Calculated properties

r2SCAN ΔSCF on r2SCAN+rVV10 geometries run on Mo(110) with half a monolayer of O adsorbed at three-fold hollows in a (2×1) pattern, N atom (bonded to 2 C and Hf; one of 2 alike) of intact adsorbed Hf(NEtMe)4, surface coverage 0.55 nm⁻² (remark: its lab check passed, but had no case like this; at best metastable, as a reacted form is lower) finished: core-level N 1s binding energy (from the Fermi level, calibrated to one measured line) = 397.32 eV
r2SCAN + harmonic transition-state theory run on ordinary Hf–O bond near the interface between the HfO2 film and the GaN(0001) surface, 1.4 Å into the amorphous HfO2 from interface 1, the Ga face, (0001), of GaN against HfO2, total charge 0, reaction: among the atoms of Hf-O + H2, a step that breaks H-H and forms O-H, Hf-H and Hf-H (remark: one path at one site in one model; a more direct path may be much lower; only H's modes are counted; no tunnelling; not checked against measurements) finished: kinetic isotope effect on the forward rate, hydrogen over deuterium (at 125 °C) = 2.7, kinetic isotope effect on the forward rate, hydrogen over deuterium (at 400 °C) = 2.2, kinetic isotope effect on the reverse rate, hydrogen over deuterium (at 125 °C) = 2.9, kinetic isotope effect on the reverse rate, hydrogen over deuterium (at 400 °C) = 2.0
r2SCAN with semicore states run on amorphous In-Zn oxide (In:Zn = 2:1), Zn atom (bonded to 4 O at 1.96 to 2.06 Å), defect-free, quenched sample 6 (remark: such values missed their lab check; a learned potential made the glass) finished: quadrupole coupling C_Q of ⁶⁷Zn = -15.9 MHz
HISS run on diamond (C), boron interstitial defect, M_tot = 0 μ_B at q = +1, M_tot = 1 μ_B at q = 0, metastable state at q = +1 (remark: such barriers missed their lab check, and real ones can be far lower) finished: classical capture barrier from the configuration-coordinate curves (hole capture at charge 0) = 1.42 eV, Marcus capture barrier (hole capture at charge 0) = 2.29 eV
PBEsol on HSE06 geometries run on β-Ga2O3, lithium–hydrogen defect pair (Li_Ga–H_i), charge +1, spin 1, on the Ga site with 4 O at a mean 1.84 Å, about Cs symmetry, nucleus: Ga with 6 O at 1.93 to 2.07 Å, 2.0 Å from the atom with the most spin, mean of 2 alike finished: quadrupole coupling eQVzz/h of ⁶⁹Ga = 11.3 MHz, net spin on the atom (in its Voronoi cell) = -0.005 electrons
r2SCAN-D4//ωB97X-D3(BJ) run on gas-phase abstraction MoH2(EtCp)2 + H → MoH(EtCp)2 + H2 (remark: the same calculation in ωB97M-V missed its lab check on transition metals' reaction enthalpies) finished: reaction enthalpy at 298 K = -149.3 kJ/mol
r2SCAN + transition-state theory with a kT/h prefactor run on Si dangling bond with one Ge, one O and one Si neighbour near the interface of HfO2/SiO2 on (001)-oriented Si0.75Ge0.25 strained to Si, 0.6 Å into the Si0.75Ge0.25 from interface 1, the upper (001) face of Si0.75Ge0.25 against SiO2, total charge 0, reaction: Si-H + H2S → Si-SH + H2 (remark: one path at one site in one model; an end point may not be fully relaxed; the reactants have a lower arrangement; not checked against measurements) finished: log10 of the zero-point-corrected forward rate per second (at 125 °C) = -30.4, log10 of the zero-point-corrected forward rate per second (at 400 °C) = -12.5
HSE06-D3(BJ)//r2SCAN+rVV10 run on unpassivated Cu2O(111) surface, reaction Cu* + ZrCl4(g) → [1 Zr in Cu's place, with 3 Cl adsorbed]* + CuCl(g) at a top Cu atom (originally bonded to 1 O), 1.24 nm² slab cell (remark: not checked against measurements; a state may be metastable) finished: reaction energy of the conversion = -2.16 eV
rev-vdW-DF2 run on α-cristobalite SiO2(101) with 4.9 single silanols per nm², band of the antisymmetric deformation of CH3 bonded to Si (6 modes per cell) at the reacting site after the step O-H* + SiMe3(NMe2) → O-SiMe3* + HNMe2, 1.6 nm² cell (remark: not checked against measurements; the product may have lower forms) finished: infrared intensity (per cell, field normal to the surface) = 8.2 km/mol
HSE06 hybrid DFT run on wurtzite AlN (space group P63mc), K on Al's site, charge -1, spin 1/2, about Cs symmetry, nucleus: Al with 4 N at 1.88 to 1.91 Å, 3.19 Å from the atom with the most spin (remark: the isotropic part lacks core polarization) finished: principal ²⁷Al hyperfine value (smallest in size) = 0.52 MHz, principal ²⁷Al hyperfine value (middle in size) = 0.64 MHz, principal ²⁷Al hyperfine value (largest in size) = 2.73 MHz
DD-r2SCAN run on AsGa, chromium substitutional on gallium, minimum-energy configuration at every charge state finished: relaxation volume (charge +1, Fermi level at the valence band top) = 1.3 Å³, relaxation volume (charge +1, Fermi level at the conduction band bottom) = 19.4 Å³, slope of the formation energy with tensile biaxial strain in the (001) plane (charge +1, Fermi level at the valence band top) = -7 meV/%, slope of the formation energy with tensile strain under uniaxial stress along [110] (charge +1, Fermi level at the valence band top) = -3 meV/%
RPBE on r2SCAN geometries run on Ti (space group P63/mmc, hexagonal), zinc hopping between interstitial positions (remark: the same calculation in r2SCAN missed its lab check) finished: energy of the highest saddle above the substitutional guest = 2.76 eV
r2SCAN+rVV10 run on TiSi2(C54)(001), rearranged from the bare surface, at 11.5 adsorbed Br per nm², 1.57 nm² slab cell (remark: a rebuilt layer, which a real surface needn't reach) finished: mean Bader charge before the modification (surface Ti bonded to 1 Br of the added atoms) = 1.26 e, mean Bader charge after the modification (surface Ti bonded to 1 Br of the added atoms) = 1.33 e, mean length of the intact back bonds to Si before the modification (surface Ti bonded to 1 Br of the added atoms) = 2.653 Å, mean length of the intact back bonds to Si after the modification (surface Ti bonded to 1 Br of the added atoms) = 2.682 Å
PBEsol ΔSCF on r2SCAN+rVV10 geometries run on Cu(111) (clean surface), surface Cu atom (bonded to 9 Cu, and to In of the adsorbate; 0.1 Å below the adsorbate-free surface's top heavy atom; one of 3 alike) beside intact adsorbed InCl3, surface coverage 1.14 nm⁻² (remark: its lab check passed, but had no case like this; at best metastable, as a reacted form is lower) finished: core-level Cu 2p3/2 binding energy (from the Fermi level, calibrated to one measured line) = 932.82 eV, core-level Cu 2p3/2 binding-energy shift (relative to the substrate's own line) = 0.01 eV
ωB97M-V/SMD//B3LYP-D4 run on first transition state of Si-N bond breaking in the wet etching of SiCN by aqueous H2PO4⁻ (cluster model Si(CH3)(NH2)2-NHSiH3), 3 further explicit waters, etchant at 1 mol/L, associative path; at this point: Si-O forms finished: Si-N Wiberg bond order (bond to the leaving group) = 0.80, intrinsic atomic orbital charge on the central Si = 1.64 e, intrinsic atomic orbital charge on the leaving N = -1.17 e, Si-O Wiberg bond order (forming bond) = 0.23
PBEsol ΔSCF on r2SCAN+rVV10 geometries run on clean m-HfO2(001), O atom (bonded to Ru, and to O and Hf of the surface) of intact adsorbed RuO4, surface coverage 0.95 nm⁻² (remark: not checked against measurements; the surface is metastable, as it has a lower form; a bond of the surface opens; less sure, as electrons probably drifted into a level that the hole pulls down) finished: core-level O 1s binding-energy shift (relative to O bonded to Ru in gaseous RuO4) = -0.20 eV